Computed values

* zinc oxide, H at the O position (H_O), charge +1: r²SCAN (remark: rough, as an atom is too loosely held to be harmonic) minimum principal value of the onsite force-constant tensor Φ_ii of the hydrogen atom 1.7 eV/Å², H self-force constant in the principal direction of intermediate stiffness 2.5 eV/Å², largest eigenvalue of the on-site force-constant matrix of H 2.5 eV/Å²
* SiHI2 adsorbed on Si-terminated tetragonal MoSi2(112) precovered with 19.4 Mo per nm², 1.24 nm² cell: rev-vdW-DF2 (remark: an adsorbed state may be short-lived) net charge of the adsorbed species by Bader analysis -0.51 e, work function change upon adsorption, ΔΦ 0.06 eV, largest harmonic frequency of the adsorbed species 2105 cm^-1
* amorphous Ga2O3, O atom (neighbours Ga at 1.86 Å (which has 4 O), Ga at 1.92 Å (4 O), Ga at 1.99 Å (5 O); 2.9 Å from the defect) at an O vacancy (charge +1; the missing O was bonded to 3 Ga; nearest metals Ga at 1.7 Å, Ga at 2.0 Å, Ga at 2.3 Å, Ga at 3.3 Å and Ga at 3.3 Å): r²SCAN (remark: a learned potential made the glass; this form is never the stable one in HSE06) s-orbital spin population in the atom's PAW sphere 0.007 electrons, on-site p spin magnetisation within the PAW radius 0.047 electrons
* amorphous InGaZnO4 with a low mass density of 5.24 g cm⁻³, O atom (bonded to 1 Ga and 3 Zn; 2.94 Å from the defect) at an O vacancy holding one H (charge +1; as H on metal; the missing O was bonded to 1 In, 1 Ga and 1 Zn; nearest metals Zn at 1.8 Å, In at 2.0 Å, Ga at 2.8 Å, Zn at 3.0 Å and Zn at 3.3 Å): r²SCAN (remark: such values missed their lab check; a learned potential made the glass; the structure isn't a minimum in HSE06) electric quadrupole coupling constant C_Q of the O-17 nucleus 3.05 MHz, EFG asymmetry parameter η 0.39
* Ta interstitial in a-Ta4N5, relaxed from the largest voids, mean over sites: r²SCAN (remark: not checked against measurements; a learned potential made the glass; the glass settled further at some sites) E_sol vs. bulk Ta 0.16 eV
* inward diffusion of H at the Ru(0001) surface, the most weakly bound atom of an adsorbed layer of 15.7 H atoms/nm² (9 per cell), with the others left on the surface, from its most stable site on the surface to that up to 2.15 Å deep, no tunneling: r2SCAN+rVV10 + harmonic transition-state theory on rescaled rev-vdW-DF2 geometries and vibrations (remark: not checked against measurements) log₁₀ k (T = 200 °C, k in s⁻¹) 2.2, log₁₀ k (T = 300 °C, k in s⁻¹) 4.1, log₁₀ k (T = 400 °C, k in s⁻¹) 5.4
* gas-phase reaction HCl + Si(OCH3)(OSiH3)3 → CH3OH + SiCl(OSiH3)3, second reactant: a molecular model of a methoxy group; surface modeled: silica: ωB97M-V//ωB97X-D3(BJ) Eckart tunneling correction factor for the highest transition state at 100 °C 1, Eckart tunneling correction factor for the highest transition state at 200 °C 1, Eckart tunneling correction factor for the highest transition state at 300 °C 1, Eckart tunneling correction factor for the highest transition state at 400 °C 1
* gas-phase dissociative electron attachment e⁻ + SiF2(OMe) → SiF2⁻ + OCH3: r2SCAN-D4//ωB97X-D3(BJ) (remark: not checked against measurements) 0 K thermochemical threshold energy 2.47 eV
* elementary step *MoO2Cl2 + *BH2 → *MoO2Cl + *BH2Cl on the Mo(110) surface: optB88-vdW//rev-vdW-DF2 (remark: this method puts whole depositions too far uphill) ΔE of reaction with adsorbates at infinite separation 0.51 eV
* otherwise bare amorphous HfO2 slab carrying 15.1 adsorbed HCl per nm², removal of one surface atom as HfCl4(g), 1.20 nm² cell: RPBE//r2SCAN+rVV10 (remark: not checked against measurements; a rebuilt layer, which a real surface needn't reach; an upper bound; one patch of a glass that a learned potential made) energy of removal at the most favourable site found, using surface ligands where any are needed -0.31 eV
* cadmium telluride, Au at the Cd position (Au_Cd): DD-RSH-CAM nearest-neighbor Au-Te distance (charge state 0) 2.73 Å, displacement of Au from the lattice site in charge state 0 0.05 Å, nearest-neighbor Au-Te distance (charge state -1) 2.74 Å, displacement of Au from the lattice site in charge state -1 0.04 Å
* an O vacancy in amorphous In-Ga oxide (In:Ga = 1:2), 180-atom sample no. 5, Fermi level at the conduction band minimum, against ½O2: DD-PBE0 (remark: a learned potential made the glass; not checked against measurements; the highest saddle's energy is only estimated) formation plus migration energy for long-range diffusion, from the lowest-energy site, charge state +2 4.53 eV
* gas-phase reaction Fe(CO)4(NCMe) → Fe(CO)4 + MeCN, NCMe: acetonitrile: a collision-limit estimate on r2SCAN-D4//PBE0-D3(BJ) (remark: not checked against measurements; a ground state's spin is unsure) common logarithm of an upper bound on the high-pressure-limit rate constant in s⁻¹ at 200 °C 6.8, common logarithm of an upper bound on the high-pressure-limit rate constant in s⁻¹ at 300 °C 8.9, common logarithm of an upper bound on the high-pressure-limit rate constant in s⁻¹ at 400 °C 10.4
* gaseous SnS2, name: tin disulfide: B2GP-PLYP-D3(BJ)//ωB97X-D3(BJ) (remark: not checked against measurements) adiabatic IE 9.58 eV, vertical electron affinity EA_v 1.03 eV, adiabatic electron affinity 2.26 eV, vertical detachment energy (VDE) of the anion 2.91 eV
* amorphous Ga-Zn mixed oxide with a molar Ga-to-Zn ratio of 1:1, Ga atom (neighbours O at 1.85, 1.91 and 1.92 Å; nearest metal Ga at 2.91 Å; 1.83 Å from the defect) with the most spin in its sphere at an O vacancy (charge +1; the missing O was bonded to 1 Ga and 3 Zn; nearest metals Ga at 1.8 Å, Zn at 2.1 Å, Zn at 2.7 Å, Ga at 2.8 Å and Zn at 3.1 Å): LAK on r2SCAN geometries (remark: not checked against measurements; a learned potential made the glass; the isotropic part lacks core polarization; this form is never the stable one in HSE06) ⁶⁹Ga isotropic HFC constant 3037 MHz, principal ⁶⁹Ga hyperfine coupling constant of smallest magnitude 2953 MHz, ⁶⁹Ga hyperfine coupling A_yy (intermediate-magnitude principal value) 2955 MHz, ⁶⁹Ga hyperfine principal value (largest in magnitude) 3203 MHz
* the gas-phase reaction Ru(cymene)(chd) → Ru(cymene) + chd, chd: 1,3-cyclohexadiene, cymene: p-cymene: ωB97M-V//PBE0-D3(BJ) (remark: not checked against measurements; unsure, as CCSD(T) disagrees) enthalpy of reaction at 298 K 343.7 kJ mol⁻¹
* CH3C* + O* → CH2C* + OH* on Ir(211): rev-vdW-DF2 (remark: not checked against measurements) ΔE of reaction with adsorbates at infinite separation 0.13 eV
* transition structure for forming MoCl4 and CH3Cl from MoCl5 and CH3 by gas-phase abstraction, triplet path: ωB97X-D3(BJ) imaginary-mode wavenumber (magnitude) 131 cm^-1, internuclear distance R(Mo–C) of the additional bond between the two reactant fragments 2.38 Å, Mo-C MBO (additional reactant–reactant bond) 0.66, Σq_Hirshfeld (atoms of reactant 1) -0.11 e, N_α − N_β on the first reactant fragment 1.62
* Pt3Y5 (space group P63/mcm, hexagonal), r2SCAN structure: LAK + Boltzmann transport with a constant mean free path (remark: the same calculation in r2SCAN missed its lab check; the mean Hall coefficient's sign depends on the scattering that is assumed; so anisotropic that a polycrystal's value can lie far from the mean) single-band carrier concentration at 295 K from the absolute value of the mean R_H 10.8 ×10²² cm⁻³, Hall mobility μ_H at 295 K per nanometer of mean free path 0.285 cm²/Vs
* amorphous In-Zn oxide (In:Zn = 1:5), Zn atom (bonded to 4 O; 2.61 Å from the defect) at an O vacancy holding one H (charge +1; as H on metal; the missing O was bonded to 1 In and 4 Zn; nearest metals Zn at 1.8 Å, Zn at 2.2 Å, In at 2.2 Å, Zn at 2.6 Å and Zn at 2.7 Å): LAK on r2SCAN geometries (remark: such values missed their lab check; a learned potential made the glass) ⁶⁷Zn quadrupolar coupling constant C_Q 31.5 MHz
* reaction Ti(CH3)(Cp)* → Ti(CH3)* + (Cp)* on Si-terminated C49-TiSi2(021) (axes a < c < b): harmonic transition-state theory on optB88-vdW//rev-vdW-DF2 (remark: the same calculation in rev-vdW-DF2 missed its lab check on barriers; a much lower path may exist; DFT didn't follow the whole path) base-10 logarithm of the forward reaction rate constant in s⁻¹ at 200 °C -2.5, base-10 logarithm of the forward reaction rate constant in s⁻¹ at 300 °C 0.4, base-10 logarithm of the forward reaction rate constant in s⁻¹ at 400 °C 2.4, log10 of the reverse rate constant in s⁻¹ at 300 °C, per site at unit coverages 8.9
* one phosphorus atom substituting for silicon in the uppermost plane of the silicon-terminated (112) face of tetragonal WSi2: BEEF-vdW on rescaled rev-vdW-DF2 geometries (remark: the same calculation in rev-vdW-DF2 missed its lab check on pure metals) E_form(P_Si) with respect to PH3(g) − 3/2 H2(g) and solid Si -0.57 eV, impurity segregation energy, E(this site) − E(same site type 4.4 Å deep) -0.49 eV
* L21 AlScPd2, (111) top surface, current in that plane and perpendicular to [10-1], single crystal with fully diffuse surfaces: r2SCAN + a Boltzmann size-effect model (remark: not checked against measurements; its bulk resistivity comes from a calculation that missed its lab check; the lattice has imaginary phonons at 295 K in one or more functionals) thin-film resistivity at 295 K and 5 nm thickness 35.7 micro-ohm cm, thin-film resistivity at 295 K and 10 nm thickness 27.8 micro-ohm cm, thin-film resistivity at 295 K and 20 nm thickness 24.1 micro-ohm cm
* bare TiN(100) slab, reaction Mo(PhEt)2 → Mo(PhEt)* + PhEt* (Mo(PhEt)2 = bis(ethylbenzene)molybdenum) at a full inhibitor layer of butanethiol (bound by BuSH → C4H9S* + ½ H2; 5.6 per nm²), 1.78 nm² cell: optB88-vdW//r2SCAN+rVV10 (remark: not checked against measurements; a structure isn't fully relaxed; from a constrained structure, not a true saddle; its electronic state is in doubt; the inhibitors move aside, over an unknown barrier; the reference layer relaxed to a lower form) activation barrier from the adsorbed state 10.02 eV
* MoCl(NH2)⁺ → NH2⁺ + MoCl (gas phase): ωB97M-V//ωB97X-D3(BJ) (remark: not checked against measurements) ΔE of dissociation at 0 K 6.80 eV
* [CrO2Cl2(OH)]⁻(aq), trigonal bipyramidal, singlet: B3LYP-D4/C-PCM with no outer waters highest harmonic vibrational frequency 3726 cm^-1
* amorphous Ga-Zn mixed oxide with a molar Ga-to-Zn ratio of 5:1, Ga atom (neighbours O at 1.81, 1.82, 1.84 and 1.92 Å; nearest metal Ga at 2.95 Å; 2.69 Å from the defect) at an O vacancy holding two H (charge +1; as unbonded H and H on metal; the missing O was bonded to 3 Ga; nearest metals Ga at 1.7 Å, Ga at 2.1 Å, Ga at 2.5 Å, Ga at 3.0 Å and Ga at 3.4 Å): LAK on r2SCAN geometries (remark: a learned potential made the glass; the isotropic part lacks core polarization; this form is never the stable one in HSE06) ⁶⁹Ga isotropic HFC constant -36.1 MHz, principal ⁶⁹Ga hyperfine coupling constant of smallest magnitude -35.0 MHz, ⁶⁹Ga hyperfine coupling A_yy (intermediate-magnitude principal value) -36.4 MHz, ⁶⁹Ga hyperfine principal value (largest in magnitude) -36.9 MHz
* dissociative electron attachment to gas-phase ZrF4(py) yielding F⁻ and ZrF3(py), py: pyridine: B2GP-PLYP-D3(BJ)//ωB97X-D3(BJ) (remark: not checked against measurements) 0 K thermochemical threshold energy 3.33 eV
* HBr/Ge(100) at a coverage of 1.6 HBr per nm², starting from the clean p(2×2) buckled-dimer surface, 1.28 nm² cell: r2SCAN+rVV10 mean Bader charge before modification of surface Ge bonded to 1 Br of the added atoms 0.07 e, mean net atomic charge (Bader) after modification, surface Ge with 1 added Br neighbors 0.38 e, ⟨d(Ge–Ge)⟩ of the intact back bonds before modification for surface Ge bonded to 1 of the added Br atoms 2.500 Å, mean Ge–Ge back-bond length after modification, intact back bonds of surface Ge bonded to 1 added Br 2.479 Å
* PZT 50/50 (space group R3m, rhombohedral), Ga at the Zr position (Ga_Zr): r2SCAN with HSE06 band edges (remark: the host's gap is unsure; the carriers probably lie mostly on the host's atoms; this method missed its lab check) (+1/-1) defect level above the top of the valence band 0.30 eV, (+1/-1) defect level below the bottom of the conduction band 3.58 eV
* AlN:Lu (33.3 cat%), layered hexagonal structure with the layers fixed flat, clamped to the wurtzite phase's (0001) plane at -3% biaxial strain, one quasi-random Al32Lu16N48 cell: HSE06 on r2SCAN+rVV10 geometries (remark: not checked against measurements) E_VBM − E_VBM(wurtzite film), aligned at the anions 0.72 eV, conduction band minimum relative to that of the wurtzite film, aligned at the anions -0.39 eV
* 5-layer stack of BN in Ab Bc Cb Bc Ab stacking, sites lettered from the bottom, anions in capitals: optB86b-vdW (remark: not checked against measurements) interlayer distance between the facing atomic planes of layers 1 and 2 from the bottom 3.259 Å, interlayer distance between the facing atomic planes of layers 2 and 3 from the bottom 3.263 Å, interlayer distance between the facing atomic planes of layers 3 and 4 from the bottom 3.263 Å, interlayer distance between the facing atomic planes of layers 4 and 5 from the bottom 3.259 Å